Simulation summary

PET-OMAD-S (machine-learned potential) run on TlSe-type KInS2 (I4/mcm, tetragonal) finished: c44 = 8.46 GPa, Poisson's ratio νH in the Hill approximation = 0.270, polycrystalline longitudinal sound velocity = 3.435 km s⁻¹, polycrystalline transverse sound velocity = 1.929 km s⁻¹, Debye temperature from elastic constants = 219.1 K